First-principles data

When amorphous indium gallium tin oxide (In:Ga:Sn = 4:1:1 in atomic ratio) with interstitial hydrogen (structure 2, 155 atoms per cell) is calculated with HSE06 + transition-state theory with r²SCAN prefactors (remark: a learned potential made the glass; the activation energy is too high, to judge by measurements on In-Ga-Zn oxides), the log D (base 10, D in cm²/s) for the +1 charge state at 100 °C is -17.2, the log D (base 10, D in cm²/s) for the +1 charge state at 200 °C is -14.0, the log D (base 10, D in cm²/s) for the +1 charge state at 300 °C is -11.9 and the log D (base 10, D in cm²/s) for the +1 charge state at 400 °C is -10.5.
We ran LAK on r²SCAN geometries on an O atom (bonded to 4 Zn; 3.04 Å from the defect) at interstitial H (charge -1; as a hydroxyl; nearest metals Zn at 2.5 Å, Zn at 2.6 Å, Zn at 2.7 Å, Zn at 2.8 Å and Zn at 2.9 Å) in amorphous InZnO_x (In/Zn = 1/2) (remark: such values missed their lab check; a learned potential made the glass; it may ionize in a larger cell; metals trap two of the electrons, and in HSE06 such forms are almost never as stable as charge +1; includes a lasting rearrangement of the glass) and found that its ¹⁷O quadrupole coupling constant (C_Q) is 2.78 MHz.
When the removal of one surface atom as H2O(g) on tetragonal SrTiO3(001) surface with TiO2 termination, bare to begin with, plus 14.9 adsorbed HCl per nm² (1.21 nm² surface cell) is calculated with HSE06//r²SCAN+rVV10 (remark: not checked against measurements; a rebuilt layer, which a real surface needn't reach; an upper bound), the ΔE_removal at the most favorable site found, with any ligands drawn from the surface is 0.61 eV.
When the Cr(001)/P4mm-PbZr0.5Ti0.5O3(001)/Cr(001) junction in short circuit (17 cation planes thick, ending in (Zr,Ti)O2, ordered alloy, bcc Cr strained to fit the film, abrupt single-domain model, at the interface that the polarization points toward) is calculated with r²SCAN+rVV10 (remark: not checked against measurements), the N_contacts/A for O(film)–Cr(electrode) is 12.6 per nm², the minimum d(O–Cr) across the interface (film O, electrode Cr) is 2.01 angstrom, the mean contact distance d(O_film–Cr_electrode) is 2.01 angstrom, the N_contacts/A for Ti(film)–Cr(electrode) is 15.7 per nm², the minimum d(Ti–Cr) across the interface (film Ti, electrode Cr) is 2.61 angstrom and the mean contact distance d(Ti_film–Cr_electrode) is 2.70 angstrom.
We ran RPA+rSE@PBEsol//r²SCAN+rVV10 on RuO4 on the hydroxylated (001) facet of monoclinic-phase HfO2 bearing 7.6 bridging OH nm⁻² (non-dissociative adsorption, θ = 0.95 nm⁻²) (remark: not checked against measurements) and found that its energy of adsorption, negative when adsorption is favorable is -0.84 eV.
When an In atom (bonded to 6 O; 3.40 Å from the defect) (the lower in coupling of 2 such) at an O vacancy holding one H (charge +1; as H on metal; the missing O was bonded to 2 In and 1 Ga; nearest metals In at 1.9 Å, In at 2.1 Å, Ga at 2.7 Å, Ga at 3.1 Å and Ga at 3.4 Å) in amorphous indium gallium zinc oxide with an atomic ratio of In:Ga:Zn = 3:2:1 is calculated with LAK on r²SCAN geometries (remark: such values missed their lab check, which had only other elements; a learned potential made the glass), the ¹¹⁵In C_Q is -278 MHz.
When an O_N-Si_Al pair in aluminium nitride (charge -1, spin 1/2, about Cs symmetry, nucleus: N with 4 Al at 1.88 to 1.90 Å, 3.62 Å from the atom with the most spin, mean of 2 alike) is calculated with PBEsol on HSE06 geometries, the isotropic hyperfine parameter A_iso of ¹⁴N is 17.2 MHz, the ¹⁴N dipolar HFCC A_dip (A∥ = A_iso + 2A_dip) is 1.12 MHz, the quadrupolar coupling constant CQ for nitrogen-14 is -0.21 MHz and the Voronoi spin population of the atom is 0.032 electrons.
When gaseous SiH2(OH)2 is calculated with ωB97X-D3(BJ), the permanent dipole moment is 1.02 D.
We ran DFT-r2SCAN on an added Ir atom in borophosphosilicate glass, 3 B + 2 P per 14 Si (charge +2 e, most stable site in each amorphous cell, cell-averaged) (remark: this method missed its lab check; the glass is a bond-switching model) and found that its distance from Ir to its nearest neighbor is 1.98 angstrom.
We ran optB86b-vdW on r²SCAN geometries on Ag diffusion via vacancies in vanadium aluminium carbide (P6_3/mmc) (substituting for Al, as a complex with a vacant Al site) (remark: the same calculation in r2SCAN missed its lab check) and found that its Q at fixed vacancy concentration is 0.81 eV.
When the reaction Al(N(CH3)2)2(iPr-amd)* → Al(N(CH3)2)(iPr-amd)* + N(CH3)2* on Al/Cu-terminated η2-CuAl(001) (axes b < c < a) (iPr-amd: N,N'-diisopropylacetamidinate) is calculated with RPBE//rev-vdW-DF2 (remark: this method puts whole depositions too far uphill), the reaction energy relative to isolated adsorbed species, without coadsorbate interactions is -0.28 eV.
When the point defect Sc_Y in rhombohedral yttrium oxide fluoride is calculated with DFT-HSE06 (remark: this charge state isn't settled), the nearest-neighbour Sc–O distance, charge state -1 is 2.11 angstrom, the magnitude of the Sc displacement from its lattice site for defect charge -1 is 0.28 angstrom, the nearest-neighbour Sc–O distance, charge state -2 is 2.02 angstrom, the magnitude of the Sc displacement from its lattice site for defect charge -2 is 0.17 angstrom, the nearest-neighbour Sc–O distance, charge state -3 is 2.03 angstrom and the magnitude of the Sc displacement from its lattice site for defect charge -3 is 0.17 angstrom.
We ran HSE06 (partly with r²SCAN force constants) + T-matrix on the point defect Au_Si in zinc-blende carborundum (neutral defect with 3 unpaired electrons) (remark: not checked against measurements; leaves out scattering by the defect's spin or reorientation; from a small supercell, whose images affect the defect strongly) and found that its lowest phonon resonance frequency (sharp or broad resonance) in the scattering phase shifts is 3.0 THz.
We ran RPBE ΔSCF on r²SCAN+rVV10 geometries on a surface Co atom (bonded to 9 Co, and to O of the adsorbate; 0.1 Å below the adsorbate-free surface's top heavy atom; one of 2 alike) beside intact adsorbed MoOCl4 on uncovered (0001) face of cobalt (surface coverage 1.19 nm⁻²) (remark: its lab check passed, but had no case like this; its calibration, in a metal, may not carry over; at best metastable, as a reacted form is lower; about the mean of a spin-split line) and found that its EB(Co 2p3/2) (EF = 0, calibrated to one experimental line) is 778.22 eV.
When gaseous TaF2(NH2) (name: amidodifluorotantalum) is calculated with binary-encounter-Bethe (BEB) theory on G0W0 levels//ωB97X-D3(BJ) (remark: not checked against measurements), the Maxwellian electron-impact ionization rate coefficient at Te = 2 eV is 1.2e-15 m³/s, the Maxwellian electron-impact ionization rate coefficient at Te = 3 eV is 5.2e-15 m³/s, the Maxwellian electron-impact ionization rate coefficient at Te = 5 eV is 2.1e-14 m³/s and the Maxwellian electron-impact ionization rate coefficient at Te = 10 eV is 8.3e-14 m³/s.
When a near-interfacial C DB (three back bonds to Si) with added F in model 3 of a stack of SiO2 on {0001}-oriented 4H-SiC (in the 4H-SiC, 0.9 Å away from interface 2 with SiO2, C face (000-1)) is calculated with DFT-HSE06 (remark: one site in one model; the site was built around H, so may be tight; a lower structure may be missing; not checked against measurements), the binding energy (positive if bound) relative to interstitial F 7.1 Å into the 4H-SiC, Fermi level at the VBM of 4H-SiC is 3.48 eV, the binding energy of F (positive for bound) referenced to the F interstitial 7.1 Å deep in 4H-SiC, EF at midgap of 4H-SiC is 3.88 eV and the F binding energy, interstitial reference 7.1 Å into the 4H-SiC (positive = bound), n-type limit with EF at the 4H-SiC CBM is 1.14 eV.
When Rh diffusion via vacancies in AlIr (Pm-3m) (substituting for Ir, as a complex with a vacant Ir site) is calculated with PBEsol on r²SCAN geometries (remark: not checked against measurements; an upper bound; activation energies built on it missed their lab check), the 3D migration barrier is 4.83 eV and the maximum saddle-point energy of the dopant-moving jumps, with the lowest dopant–vacancy pair as zero is 4.51 eV.
We ran DFT-r2SCAN on an Al_Y-O_i pair in bixbyite yttrium sesquioxide (charge -2, C1 symmetry, atom: the defect's O, with 1 Al, 3 Y and 6 O as neighbours) and found that its on-site force constant along the stiffest axis (all other atoms fixed) is 27.2 eV/Å², its on-site force constant along the intermediate principal axis (all other atoms fixed) is 15.6 eV/Å² and its smallest eigenvalue of the on-site force-constant matrix with all other atoms held fixed is 13.7 eV/Å².
When cation-codoped polar orthorhombic Hf0.5Zr0.5O2 containing Sc (12.5% of cation sites) and W (6.25% of cation sites) (stress-free, one Hf13Zr13Sc4W2O64 SQS, most favourable unconstrained ferroelectric reversal path identified in a cell of 32 f.u.) is calculated with HSE06 on r²SCAN+rVV10 geometries (remark: not checked against measurements), the energy barrier for polarization reversal is 20.4 meV per formula unit.
When the reaction Al(tfac)2* + F* → Al vacancy + AlF(tfac)2(g) (tfac = trifluoroacetylacetonate) at a top Al atom (originally bonded to 6 F) on α-AlF3(01-12) at its sixfold site (1.92 nm² cell) is calculated with HSE06-D3(BJ)//r²SCAN+rVV10 (remark: not checked against measurements; a state may be metastable), the desorption energy of the volatile etch product is 5.14 eV.
When Cu-decorated Σ5 (310)[001] symmetric tilt GB in face-centred cubic Ir (replacing Ir, 4.28 solute atoms per nm²) is calculated with LAK + Landauer transport (remark: the same calculation in r2SCAN missed its lab check on pure metals' clean boundaries; may not be converged), the ΔRA relative to the clean boundary is -0.048 fΩ m², the AR is 0.772 fΩ m², the mean electron reflection probability is 60.9 % and the G/A (Landauer) is 0.7886 ×10¹⁵ S/m².
We ran G0W0@ωB97X-D3(BJ)//ωB97X-D3(BJ) on gaseous MoCl(PMe3)2 (name: chlorobis(trimethylphosphine)molybdenum) (remark: not checked against measurements) and found that its electron binding energy of occupied level 19, numbered downward from the highest with degenerate levels taken together is 15.8 eV, its electron binding energy of occupied level 20, numbered downward from the highest with degenerate levels taken together is 18.0 eV, its electron binding energy of occupied level 21, numbered downward from the highest with degenerate levels taken together is 22.4 eV, its electron binding energy of occupied level 22, numbered downward from the highest with degenerate levels taken together is 22.6 eV and its electron binding energy of occupied level 23, numbered downward from the highest with degenerate levels taken together is 24.4 eV.
We ran DFT-PBEsol on the band of the skeletal bend at CH bonded to two C and two Ru (mixed with the skeletal bend at CH bonded to two C and Ru; Ru-C stretch of CH bonded to two C and Ru; one mode per cell) at the reacting site after the step RuCp2 → Ru(C5H5)* + C5H5* on uncovered (0001) face of ruthenium (cell area 1.0 nm²) (remark: such values missed their lab check in r2SCAN+rVV10; the product may have lower forms) and found that its harmonic frequency ω is 594 1/cm.
We ran DFT-PBEsol on wurtzite GaN with 16.7% Zn and 16.7% Ti on the cation sublattice ((0001) thin film, 0% epitaxial strain, one Ga32Zn8Ti8N48 SQS supercell, lowest unconstrained path found for ferroelectric switching of 48 f.u.) (remark: not checked against measurements) and found that its energy barrier for polarization reversal is 92.0 meV per formula unit.